Calculated properties

[PBEsol+D3(BJ)] gallium selenide, 2D sheet, bilayer, one layer rotated by 180°, Se directly above Ga: ionization potential = 5.43 eV
[LDA] WS2, sheet, two layers, turned 180°, S over a hollow: ionization potential = 5.56 eV